## sodium hexathiohypodiphosphate (C2/m)
r2SCAN results
Fröhlich α (electrons): 2.02
polaron binding energy for electrons: 68 meV
conduction-band polaron mass: 0.98 m0
valence-band Fröhlich constant: 3.61
E_b (hole polaron): 125 meV
average longitudinal optical (LO) phonon energy: 33 meV

## Cu₃NbSeS₃ (R3m)
HSE06 results
electronic part of the relative permittivity (ε_el): 5.69
index of refraction: 2.39
refractive index anisotropy (Δn): 0.022
normal-incidence reflectance below the band gap: 0.168
α_el: 24.6 Å³ per formula unit

## CuIn₅Te₈ (P-42m)
r2SCAN+rVV10 and r2SCAN results
maximum squared thickness-shear coupling factor: 1.0 %
maximum effective transverse piezoelectric stress constant of a clamped thin film: 0.16 C m⁻²
maximum harvesting FOM (e_31,f)²/(ε_0ε_r): 0.22 GPa

## SbB₂O₄F (P3₂)
r2SCAN results
maximum squared thickness-shear coupling factor: 8.7 %
maximum effective transverse piezoelectric stress constant of a clamped thin film: 0.70 C m⁻²
maximum harvesting FOM (e_31,f)²/(ε_0ε_r): 3.4 GPa